With transition-state theory on rev-vdW-DF2//r2SCAN+rVV10, we obtain for the reaction HfCp(NMe2)3 → C11H22HfN3* + H* (by C-H scission; HfCp(NMe2)3 = (cyclopentadienyl)tris(dimethylamido)hafnium) at a full inhibitor layer of ethanol (bound by EtOH → C2H5O* + ½ H2; 6.7 per nm²) on bare W(110) (1.48 nm² cell, gas at 10 Pa) (remark: not checked against measurements; an unconfirmed saddle; with estimated vibrations) an Arrhenius E$_{a}$ of the reaction from the adsorbed state at 250 °C of 2.38 eV, a log10 k$_{fwd}$ (k$_{fwd}$ in s⁻¹, adsorbed reactant) at 250 °C of -14.8 and a log10 of the reactive sticking coefficient at 250 °C of -28.6.

Calculations on interstitial C at the coincidence interface of tetragonal MoSi2(110) with two sheets of graphene (interfacial area of 0.71 nm² per solute, 4:13 surface-cell matching, rotated 13.9°, strains of 2.1% and 1.8% applied to the graphene) with RPBE+D4 (remark: the same calculation in r2SCAN missed its lab check; an idealized interface, with no sites tried inside the graphene) yield a Rice-Wang strengthening energy per solute atom (negative if embrittling) with the solute on the graphene fracture surface of 5.65 eV.

Calculations on the bimolecular gas-phase insertion step SiH$_{2}$ + Si(CH$_{3}$)$_{4}$ → CH$_{3}$SiH$_{2}$Si(CH$_{3}$)$_{2}$CH$_{3}$ with transition-state theory with Eckart tunneling on PW6B95-D3(BJ)//ωB97X-D3(BJ) (remark: the same calculation in ωB97M-V missed its lab check on rates; may be far slower at low pressure) yield a log10 k$_{HPL}$ at 100 °C (k in cm³/molecule/s) of -18.0, a log10 k$_{HPL}$ at 200 °C (k in cm³/molecule/s) of -17.1, a log10 k$_{HPL}$ at 300 °C (k in cm³/molecule/s) of -16.5 and a log10 k$_{HPL}$ at 400 °C (k in cm³/molecule/s) of -16.0.

With HSE06 on r2SCAN+rVV10 geometries, we obtain for P42/nmc tetragonal HfO$_{2}$, Ca on 3.12% of cation sites, compensating O vacancies on 1.56% of O sites (-3% biaxial strain relative to the polar phase's (001) plane, lowest-energy orientation for this phase, one Hf$_{31}$CaO$_{63}$ SQS cell) (remark: not checked against measurements) a calculated VBM–CBM gap (counting any defect levels) of 5.69 eV.

Calculations on tricarbonyl(trimethylenemethane)ruthenium adsorbed on a full inhibitor layer of thiophene (bound by thiophene → C4H4S*; 2.5 per nm²), less one molecule per cell, on bare Ru(0001) (1.57 nm² cell) with rev-vdW-DF2//r2SCAN+rVV10 (remark: not checked against measurements; it binds more strongly between the inhibitors) yield a molecular E$_{ads}$, negative for exothermic adsorption of -0.67 eV.

With r2SCAN+rVV10//rev-vdW-DF2, we obtain for the reaction SiH3N(CH3)2* → SiH2N(CH3)2* + H* on Si-terminated ZrSi2(021) (axes c < a < b) (remark: the same calculation in rev-vdW-DF2 missed its lab check; DFT didn't follow the whole path) an activation energy (E$_{a}$) relative to the adsorbed reactant state of 0.30 eV and an E$_{TS}$ − E(gas-phase reactant) of -0.92 eV.

With transition-state theory on optB88-vdW//r2SCAN+rVV10, we obtain for the reaction [C3H6Cl2Si]H* + RuO4 → [C3H6Cl2Si]ORuO2(OH)* at a full inhibitor layer of trichloro(propyl)silane (bound by Si(nPr)Cl3 + H* → SiC3H7Cl2* + HCl; 2.6 per nm²), less one molecule per cell, on a-Si$_{3}$N$_{4}$ with 4.3 NH$_{2}$/nm² and 4.3 NH/nm² (1.16 nm² periodic slab, gas held at 10 Pa) (remark: not checked against measurements; from a constrained structure, not a true saddle; its edge-sharing tetrahedra may be unusually reactive; one patch of a glass that a learned potential made; the slab has a lower form; with estimated vibrations) an Arrhenius E$_{a}$ of the reaction from the adsorbed state at 250 °C of 0.98 eV, a log10 k$_{fwd}$ (k$_{fwd}$ in s⁻¹, adsorbed reactant) at 250 °C of 1.9, a log10 k$_{r}$ (reverse reaction, k$_{r}$ in s⁻¹) at 250 °C of 0.8 and a log10 of the forward rate per site in s⁻¹ at 250 °C, ignoring the reverse reaction of -4.4.

With ωB97M-V//ωB97X-D3(BJ), we obtain for gaseous CHCl3 (name: trichloromethane) (remark: may be wrong, to judge by measurements) an AIE of 11.07 eV.

Calculations on SiF$_{3}$I* → SiF$_{3}$* + I* on the Si-terminated (10-11) surface of hexagonal MoSi$_{2}$ with optB88-vdW//rev-vdW-DF2 (remark: not checked against measurements; the surface itself rearranges) yield an energy of reaction with all species adsorbed separately of -1.12 eV.

Calculations on the gas-phase reaction Ti(iBu)(NMe2)3 → Ti(NMe2)3 + iBu with ωB97M-V//PBE0-D3(BJ) yield a BDE at 298 K of 251.6 kJ/mol, a reaction Gibbs free energy at 298 K and 1 bar of 192 kJ/mol, a reaction Gibbs free energy at 500 K and 1 bar of 150 kJ/mol and a reaction Gibbs free energy at 700 K and 1 bar of 108 kJ/mol.

Calculations on antiperovskite Y$_{3}$TlC (Pm-3m, No. 221) (at the r2SCAN equilibrium geometry) with DFT-r2SCAN (remark: its Fermi surface is small, so slight doping could change this greatly) yield a ⟨v$_{F}$⟩ of 2.65 ×10⁵ m/s.

Calculations on polar orthorhombic (Pca21) ZrO2 with Mg on 3.12% of the cation sites and compensating vacancies on 1.56% of the O sites ((001) film at +2% biaxial strain, one quasi-random Zr31MgO63 cell, uniform polarization reversal through the tetragonal structure) with DFT (LDA) (remark: not checked against measurements; the tetragonal structure is no minimum here, so the path may pass by others) yield a relative energy of the reversed state (initial state = 0, dopants not redistributed) of 6.7 meV per formula unit and a P$_{s}$ = ΔP/2 along the c axis of 46.2 μC/cm2.